Calculated properties

We ran HSE12s on the (10-10) surface of V5Cr (P63/mmc) (12.8 Å film) and found that its E_vac − EF is 4.08 eV.

We ran HSE06 on the (010) surface of Ti3VC2N2 (Cm) (d_slab = 4.5 Å) and found that its E_vac − EF is 3.72 eV.

When a sheet of Ni2Al2Se5 (P-3m1) (1 layer) is calculated with HSE06 (remark: not the ground state; doubtful), the E_vac − EF is 3.89 eV.

When the (110) surface of SnSi3C2Ge2 (Fmm2) (d_slab = 7.4 Å) is calculated with PBEsol, the E_vac − EF is 4.57 eV.

When a (100) slab of chromium phosphide (CrP) (~9 Å thick, outermost Cr replaced by Mo) is calculated with LDA, the E_vac − EF is 5.19 eV.

We ran AM05 on the (10-10) surface of CaY2Cu6 (P6/mmm) (d_slab = 12.5 Å) and found that its E_vac − EF is 3.18 eV.

When the (101) surface of RhCo (I4_1/amd) (d_slab = 13.0 Å) is calculated with r²SCAN (remark: doubtful), the E_vac − EF is 4.51 eV.

We ran optB88-vdW on the (001) surface of PdAg2 (Pnma) (d_slab = 4.5 Å) (remark: doubtful) and found that its E_vac − EF is 4.94 eV.

We ran r²SCAN on the (10-11) surface of Mg2Sc2Pt3 (R-3m) (11.6 Å film) and found that its E_vac − EF is 2.94 eV.

When the (010) surface of La3Ni4Si2 (C2/m) (d_slab = 4.0 Å) is calculated with HSE06, the E_vac − EF is 2.74 eV.

We ran r²SCAN on a (001) film of Ta3Mo (about 11 Å thick ({332} on the underlying cubic axes), with W for the outermost Ta) and found that its E_vac − EF is 4.28 eV.

When the (110) surface of Nb5IrRh4 (P4/mmm) (d_slab = 6.0 Å) is calculated with PBEsol, the E_vac − EF is 4.50 eV.

We ran EV93 on the (001) surface of AlSn4 (Ccce) (d_slab = 6.6 Å) and found that its E_vac − EF is 3.67 eV.

We ran r²SCAN on the (100) surface of Fe3Ir (Pmmn) (d_slab = 6.0 Å) (remark: doubtful) and found that its E_vac − EF is 4.95 eV.

When the (110) surface of Zr3Ni2Si4 (C2/m) (d_slab = 10.8 Å) is calculated with LDA, the E_vac − EF is 3.65 eV.

When the (100) surface of Ca3Hf2TaN6 (C2/m) (d_slab = 6.9 Å) is calculated with HSE06, the E_vac − EF is 1.47 eV.